DFT (r2SCAN) gives a Ga atom (with a share of the trapped electrons; neighbours O at 1.83, 1.90 and 1.96 Å; nearest metal Ga at 2.41 Å; 2.01 Å from the defect) at an O vacancy (charge 0; the missing O was bonded to 3 Ga; nearest metals Ga at 1.6 Å, Ga at 2.0 Å, Ga at 2.1 Å, In at 3.3 Å and Ga at 3.4 Å) in amorphous In-Ga oxide (In:Ga = 1:2) (remark: a learned potential made the glass; includes a lasting rearrangement of the glass) a change in s-orbital occupation in the atomic sphere relative to the same atom in the defect-free structure of 0.10.
DFT (r2SCAN) predicts that an In atom (with a share of the trapped electrons; neighbours O at 2.22, 2.23, 2.27, 2.43 and 2.58 Å; nearest metal Ga at 2.88 Å; 1.66 Å from the defect) at an O vacancy (charge 0; the missing O was bonded to 1 In and 2 Ga; nearest metals In at 1.7 Å, Ga at 1.8 Å, Ga at 2.6 Å, Ga at 3.1 Å and In at 3.8 Å) in amorphous In-Ga-Zn-O (In:Ga:Zn = 3:2:1) (remark: a learned potential made the glass) has a change in s-orbital occupation in the atomic sphere relative to the same atom in the defect-free structure of 0.11.
DFT (r2SCAN) predicts that a Ga atom (with a share of the trapped electrons; neighbours O at 1.83, 1.92 and 1.94 Å; nearest metal Zn at 2.35 Å; 3.32 Å from the defect) at interstitial H (charge -1; as a hydroxyl; nearest metals Zn at 2.5 Å, Ga at 2.6 Å, Ga at 2.6 Å, Zn at 2.7 Å and Zn at 2.9 Å) in amorphous ternary oxide containing gallium and zinc in a mole ratio of 1 to 1 (remark: a learned potential made the glass; metals trap two of the electrons) has a change in s-orbital occupation in the atomic sphere relative to the same atom in the defect-free structure of 0.12.
DFT (r2SCAN) gives an In atom (with a share of the trapped electrons; neighbours O at 2.19, 2.21, 2.24 and 2.36 Å; H at 2.32 Å; nearest metal In at 2.88 Å; 2.06 Å from the defect) at an O vacancy holding one H (charge -1; as H on metal; the missing O was bonded to 2 In and 1 Zn; nearest metals Zn at 1.9 Å, In at 2.1 Å, In at 2.2 Å, Zn at 2.6 Å and Zn at 2.9 Å) in amorphous ternary oxide containing indium and zinc in a mole ratio of 1 to 3 (remark: a learned potential made the glass; it may ionize in a larger cell; metals trap two of the electrons, and in HSE06 such forms are almost never as stable as charge +1) a change in s-orbital occupation in the atomic sphere relative to the same atom in the defect-free structure of 0.13.
DFT (r2SCAN) predicts that an In atom (with a share of the trapped electrons; neighbours O at 2.10, 2.20, 2.25 and 2.63 Å; nearest metal In at 2.83 Å; 4.36 Å from the defect) at interstitial H (charge -1; as a hydroxyl; nearest metals Zn at 2.5 Å, Zn at 2.6 Å, In at 2.8 Å, Ga at 2.9 Å and Zn at 3.1 Å) in amorphous InGaZnO4 of low density (5.24 g/cm³) (remark: a learned potential made the glass; the structure isn't a minimum in HSE06; metals trap two of the electrons, and in HSE06 such forms are almost never as stable as charge +1) has a change in s-orbital occupation in the atomic sphere relative to the same atom in the defect-free structure of 0.20.
DFT (r2SCAN) predicts that an In atom (with a share of the trapped electrons; neighbours O at 2.13, 2.17 and 2.25 Å; nearest metal Zn at 2.65 Å; 4.25 Å from the defect) at interstitial H (charge -1; as a hydroxyl; nearest metals Zn at 2.4 Å, Zn at 2.5 Å, Zn at 2.5 Å, Zn at 2.6 Å and In at 3.0 Å) in amorphous ternary oxide containing indium and zinc in a mole ratio of 2 to 1 (remark: a learned potential made the glass; it may ionize in a larger cell; metals trap two of the electrons, and in HSE06 such forms are almost never as stable as charge +1) has a change in s-orbital occupation in the atomic sphere relative to the same atom in the defect-free structure of 0.19.
DFT (r2SCAN) predicts that an In atom (with a share of the trapped electrons; neighbours O at 2.12, 2.18, 2.25 and 2.54 Å; nearest metal Zn at 3.33 Å; 2.82 Å from the defect) at interstitial H (charge -1; as a hydroxyl; nearest metals Ga at 2.3 Å, In at 2.7 Å, In at 2.8 Å, In at 3.1 Å and Ga at 3.2 Å) in amorphous In-Ga-Zn-O (In:Ga:Zn = 2:3:1) (remark: a learned potential made the glass; it may ionize in a larger cell; metals trap two of the electrons, and in HSE06 such forms are almost never as stable as charge +1) has a change in s-orbital occupation in the atomic sphere relative to the same atom in the defect-free structure of 0.19.
DFT (r2SCAN) gives a Zn atom (with a share of the trapped electrons; neighbours O at 1.96, 2.07 and 2.26 Å; nearest metal Zn at 2.45 Å; 1.64 Å from the defect) at an O vacancy (charge 0; the missing O was bonded to 4 Zn; nearest metals Zn at 1.6 Å, Zn at 1.8 Å, Zn at 1.8 Å, Zn at 2.9 Å and Zn at 3.1 Å) in amorphous In-Ga-Zn-O (In:Ga:Zn = 1:3:6) (remark: a learned potential made the glass) a change in s-orbital occupation in the atomic sphere relative to the same atom in the defect-free structure of 0.06.